{"compound": "LuCuO2", "space_group": "P6_3/mmc, no. 194", "method": "PBEsol+U+D3", "atomic volume [Å^3/atom]": 14}